{"formula": "β-Si3N4(0001) with 6.0 OH and 6.0 NH per nm², carrying the product of O-H* + RuCpEt(CO)2 → O-Ru(C5H5)(CO)2* + C2H6", "case": "H2 adsorbed, surface cell area 1.50 nm²", "xc": "transition-state theory on HSE06-D3(BJ)//r2SCAN+rVV10", "remark": "not checked against measurements; the slab has a lower form", "Arrhenius E_des for intact molecular desorption at 250 °C [eV]": 0.00, "log10 of the molecular desorption rate constant in s⁻¹ at 150 °C": 12.8, "log10 of the molecular desorption rate constant in s⁻¹ at 250 °C": 12.8, "log10 of the molecular desorption rate constant in s⁻¹ at 350 °C": 12.8, "log10 of the molecular desorption rate constant in s⁻¹ at 450 °C": 12.8}